[r²SCAN] Mg2MnFe3 (P63/mmc), (0001) surface: surface energy = 1.68 J/m²
[r²SCAN] KBaBAs2O8 (Cc), (100) surface: surface energy = 0.59 J/m²